Calculated properties

Q: What does HSE06 give for Zn4Cu3Au (space group P4/mmm)?
A: The average DOS within approximately ±0.2 eV of the Fermi level is 0.211 states/eV per atom.

Task: estimate the r2SCAN result for Ga4PNSb2 (space group Pmm2).
Answer: average DOS within approximately ±0.2 eV of the Fermi level 0.117 states/eV per atom

Task: estimate the HSE06 result for SnGa2Cu2 (space group P-3m1).
Answer: average DOS within approximately ±0.2 eV of the Fermi level 0.233 states/eV per atom

Task: estimate the r2SCAN result for NiLuSiN (space group P4/nmm).
Answer: average DOS within approximately ±0.2 eV of the Fermi level 0.311 states/eV per atom

Task: estimate the r2SCAN result for Hf3B4 (space group Immm).
Answer: average DOS within approximately ±0.2 eV of the Fermi level 0.292 states/eV per atom

Task: estimate the PBEsol result for Co2FeZn (space group P4/mmm).
Answer: average DOS within approximately ±0.2 eV of the Fermi level 0.896 states/eV per atom, Fermi velocity averaged over the Fermi surface 2.117 10⁵ m/s, electron spin polarization in an energy window around E_F -49.42 %, Hill-averaged shear modulus G_H 78.06 GPa, Hill-averaged Young's modulus 206.8 GPa and c11 351.3 GPa

Q: What does HSE06 give for ordered Zr0.5Ti0.5ZnCuIn (space group P-4m2)?
A: The average DOS within approximately ±0.2 eV of the Fermi level is 0.376 states/eV per atom.

Task: estimate the PBEsol result for PtBaTl2O4 (space group I-4m2).
Answer: average DOS within approximately ±0.2 eV of the Fermi level 1.183 states/eV per atom

Q: What does vdW-DF2 give for Pd8Co (space group I4/mmm)?
A: The average DOS within approximately ±0.2 eV of the Fermi level is 1.470 states/eV per atom, the electron spin polarization in an energy window around E_F is -45.42 % and the largest single-site spin moment (m_max) is 2.150 Bohr magnetons.

Task: estimate the HSE06 result for Pt2Nb3V3 (space group R32) (on the lattice of Ta3Nb3Pt2).
Answer: average DOS within approximately ±0.2 eV of the Fermi level 0.384 states/eV per atom, electron spin polarization in an energy window around E_F -45.19 % and largest single-site spin moment (m_max) 1.735 Bohr magnetons

Q: What does LDA give for Ti2NbMg (space group P4/mmm) (on the lattice of Ti2NbIn)?
A: The average DOS within approximately ±0.2 eV of the Fermi level is 1.286 states/eV per atom and the Fermi velocity averaged over the Fermi surface is 2.641 10⁵ m/s.

Task: estimate the PBEsol result for Cu4ZrLi (space group F-43m).
Answer: average DOS within approximately ±0.2 eV of the Fermi level 0.592 states/eV per atom